monoclinic hafnium(IV) oxide, H–N defect pair (H_i–N_O), on O bonded to 4 Hf at 2.20 Å on average, magnetization 1 μB per cell at charge -1 and 0 μB per cell at charge -2, not the lowest-energy form at charge -1 by HSE06 (remark: one charge is never the lowest (negative U); the pair isn't bound at some charges; such energies were too low in their lab check) → Eem for electron capture at q = -1 (vertical, if radiative) 0.86 eV, optical ionization energy (vertical) for electron detrapping from charge -2 4.54 eV